{"formula": "Al1 La3 Mg1 S7", "sg": "P6_3", "case": "free carriers (electrons)", "xc": "HSE06 + SOC", "Seebeck coefficient at 600 K (doping 1e+18 per cm³) [μV/K]": -602, "Seebeck coefficient at 600 K (doping 1e+19 per cm³) [μV/K]": -405, "Seebeck coefficient at 600 K (doping 1e+20 per cm³) [μV/K]": -212, "Seebeck coefficient at 600 K (doping 1e+21 per cm³) [μV/K]": -54}
{"formula": "FeSi-type rhodium monogermanide", "case": "free carriers (electrons)", "xc": "HSE06 + SOC", "Seebeck coefficient at 600 K (doping 1e+18 per cm³) [μV/K]": 31, "Seebeck coefficient at 600 K (doping 1e+19 per cm³) [μV/K]": 31, "Seebeck coefficient at 600 K (doping 1e+20 per cm³) [μV/K]": 26, "Seebeck coefficient at 600 K (doping 1e+21 per cm³) [μV/K]": -32}
{"formula": "sodium trichloride (NaCl3)", "sg": "Pnma", "case": "free carriers (electrons)", "xc": "HSE06 + SOC", "Seebeck coefficient at 600 K (doping 1e+18 per cm³) [μV/K]": -792, "Seebeck coefficient at 600 K (doping 1e+19 per cm³) [μV/K]": -593, "Seebeck coefficient at 600 K (doping 1e+20 per cm³) [μV/K]": -395, "Seebeck coefficient at 600 K (doping 1e+21 per cm³) [μV/K]": -198}
{"formula": "Lu1 O9 Ta3", "sg": "P2_1/m", "case": "hole carriers", "xc": "HSE06 + SOC", "Seebeck coefficient at 600 K (doping 1e+18 per cm³) [μV/K]": 803, "Seebeck coefficient at 600 K (doping 1e+19 per cm³) [μV/K]": 605, "Seebeck coefficient at 600 K (doping 1e+20 per cm³) [μV/K]": 407, "Seebeck coefficient at 600 K (doping 1e+21 per cm³) [μV/K]": 211}
{"formula": "B7 Li3 O12", "sg": "P-1", "case": "hole carriers", "xc": "HSE06 + SOC", "remark": "The holes are so heavy that they may hop rather than move in bands, which the calculation assumes", "Seebeck coefficient at 600 K (doping 1e+18 per cm³) [μV/K]": 750, "Seebeck coefficient at 600 K (doping 1e+19 per cm³) [μV/K]": 552, "Seebeck coefficient at 600 K (doping 1e+20 per cm³) [μV/K]": 353, "Seebeck coefficient at 600 K (doping 1e+21 per cm³) [μV/K]": 149}
{"formula": "Al1 Ga1 O3", "sg": "R32", "case": "free carriers (electrons)", "xc": "r²SCAN + SOC", "Seebeck coefficient at 600 K (doping 1e+18 per cm³) [μV/K]": -445, "Seebeck coefficient at 600 K (doping 1e+19 per cm³) [μV/K]": -252, "Seebeck coefficient at 600 K (doping 1e+20 per cm³) [μV/K]": -92}
{"formula": "Al1 Bi1 Hf2 Pd2", "sg": "I-42d", "case": "hole carriers", "xc": "r²SCAN + SOC", "remark": "The undoped crystal's own electrons and holes change the coefficient by 10 μV/K or more up to 10¹⁹ per cm³ at 600 K and up to 10²⁰ at 900 K, and the second set's often at heavier doping and lower temperature too. Those values, of which some even have their sign reversed, hang on the gap, and on giving electrons and holes the same relaxation time. HSE06 gives these bands a gap of 0.56 eV", "Seebeck coefficient at 600 K (doping 1e+18 per cm³) [μV/K]": 51, "Seebeck coefficient at 600 K (doping 1e+19 per cm³) [μV/K]": 452, "Seebeck coefficient at 600 K (doping 1e+20 per cm³) [μV/K]": 307, "Seebeck coefficient at 600 K (doping 1e+21 per cm³) [μV/K]": 125}
{"formula": "orthorhombic barium silicide", "case": "free carriers (electrons)", "xc": "HSE06 + SOC", "Seebeck coefficient at 600 K (doping 1e+18 per cm³) [μV/K]": -668, "Seebeck coefficient at 600 K (doping 1e+19 per cm³) [μV/K]": -470, "Seebeck coefficient at 600 K (doping 1e+20 per cm³) [μV/K]": -283, "Seebeck coefficient at 600 K (doping 1e+21 per cm³) [μV/K]": -129}
{"formula": "KV3O8", "sg": "P21/m", "case": "holes", "xc": "r²SCAN + SOC", "remark": "The holes are so heavy that they may hop rather than move in bands, which the calculation assumes", "Seebeck coefficient at 600 K (doping 1e+18 per cm³) [μV/K]": 804, "Seebeck coefficient at 600 K (doping 1e+19 per cm³) [μV/K]": 605, "Seebeck coefficient at 600 K (doping 1e+20 per cm³) [μV/K]": 407, "Seebeck coefficient at 600 K (doping 1e+21 per cm³) [μV/K]": 209}
{"formula": "Cs2LiAl3F12", "sg": "R-3m", "case": "holes", "xc": "HSE06 + SOC", "remark": "The holes are so heavy that they may hop rather than move in bands, which the calculation assumes", "Seebeck coefficient at 600 K (doping 1e+18 per cm³) [μV/K]": 902, "Seebeck coefficient at 600 K (doping 1e+19 per cm³) [μV/K]": 703, "Seebeck coefficient at 600 K (doping 1e+20 per cm³) [μV/K]": 505, "Seebeck coefficient at 600 K (doping 1e+21 per cm³) [μV/K]": 307}
{"formula": "Ca3 Mo1 O6", "sg": "R-3", "case": "hole carriers", "xc": "r²SCAN + SOC", "remark": "The holes are so heavy that they may hop rather than move in bands, which the calculation assumes", "Seebeck coefficient at 600 K (doping 1e+18 per cm³) [μV/K]": 831, "Seebeck coefficient at 600 K (doping 1e+19 per cm³) [μV/K]": 633, "Seebeck coefficient at 600 K (doping 1e+20 per cm³) [μV/K]": 434, "Seebeck coefficient at 600 K (doping 1e+21 per cm³) [μV/K]": 236}
{"formula": "Ca(PF6)F", "sg": "P-1", "case": "electrons", "xc": "r²SCAN + SOC", "Seebeck coefficient at 600 K (doping 1e+18 per cm³) [μV/K]": -531, "Seebeck coefficient at 600 K (doping 1e+19 per cm³) [μV/K]": -334, "Seebeck coefficient at 600 K (doping 1e+20 per cm³) [μV/K]": -152, "Seebeck coefficient at 600 K (doping 1e+21 per cm³) [μV/K]": -42}
{"formula": "As2 Mg2 Sr1", "sg": "P-3m1", "case": "free carriers (electrons)", "xc": "HSE06 + SOC", "Seebeck coefficient at 600 K (doping 1e+18 per cm³) [μV/K]": -616, "Seebeck coefficient at 600 K (doping 1e+19 per cm³) [μV/K]": -418, "Seebeck coefficient at 600 K (doping 1e+20 per cm³) [μV/K]": -225, "Seebeck coefficient at 600 K (doping 1e+21 per cm³) [μV/K]": -69}
{"formula": "B1 Lu1 Pt2", "sg": "P6_222", "case": "free carriers (electrons)", "xc": "HSE06 + SOC", "Seebeck coefficient at 600 K (doping 1e+18 per cm³) [μV/K]": 15, "Seebeck coefficient at 600 K (doping 1e+19 per cm³) [μV/K]": 15, "Seebeck coefficient at 600 K (doping 1e+20 per cm³) [μV/K]": 9, "Seebeck coefficient at 600 K (doping 1e+21 per cm³) [μV/K]": -51}
{"formula": "Ag2VO2(AsO4)", "sg": "P-1", "case": "electrons", "xc": "HSE06 + SOC", "Seebeck coefficient at 600 K (doping 1e+18 per cm³) [μV/K]": -752, "Seebeck coefficient at 600 K (doping 1e+19 per cm³) [μV/K]": -554, "Seebeck coefficient at 600 K (doping 1e+20 per cm³) [μV/K]": -355, "Seebeck coefficient at 600 K (doping 1e+21 per cm³) [μV/K]": -154}
{"formula": "Al7 N8 Y1", "sg": "Cm", "case": "free carriers (electrons)", "xc": "r²SCAN + SOC", "Seebeck coefficient at 600 K (doping 1e+18 per cm³) [μV/K]": -429, "Seebeck coefficient at 600 K (doping 1e+19 per cm³) [μV/K]": -236, "Seebeck coefficient at 600 K (doping 1e+20 per cm³) [μV/K]": -83}